First-principles data

Formula  Symmetry  Case  Functional  Average volume per atom [Å³ per atom]
NiAu2CuSn2  Immm, No. 71  +2.25% [001] uniaxial strain  DFT-r2SCAN  18